crystal  symmetry  case  method  remark  result
La-Y-Pd compound LaYPd$_6$  P4/mmm, no. 123  (211) face  r2SCAN meta-GGA  -  E$_{vac}$ − E$_F$ 3.64 eV
AgB$_4$Mo$_4$Sb  P222$_1$, no. 17  -  r2SCAN meta-GGA  -  net magnetization 0.00 Bohr magnetons per atom
IrO2H  R-3m  -  HSE06 hybrid DFT  -  theoretical smallest direct band-gap energy E$_g$,dir 3.58 eV; crystal density 10.07 g/cc; E$_{hull}$ (compound itself excluded from the hull) 65 meV/atom
Ca2MgMoO6  P21/c  neutral O vacancy  r2SCAN meta-GGA  unsure  vacancy-induced Δμ$_{tot}$ 0.00 μ_B
ordered Mg$_{0.5}$Hg$_{0.5}$Te(11$\bar{2}$0) surface  R3m, no. 160  -  r²SCAN+rVV10  -  ionization energy 5.51 eV
rhodium indium telluride Rh$_2$In$_3$Te  Fmm2, no. 42  -  r2SCAN meta-GGA  -  net magnetization 0.00 Bohr magnetons per atom
NbO(AsO4)  P4/n  -  r²SCAN+D4  -  G 56 GPa; elastic modulus (E) 130 GPa
cesium lithium niobium oxide CsLi$_{17}$Nb$_{18}$O$_{36}$  P$\bar{3}$, no. 147  -  DFT (PBEsol)  -  Wulff-averaged surface energy 0.53 J/m^2; fraction of the Wulff shape covered by the predominant {hkl} family 80 %; equilibrium morphology flatness 7.35; elongation of the Wulff shape 1; sphericity (Wulff construction) 0.51; formation energy of a 5 nm nanoparticle -2.372 eV atom⁻¹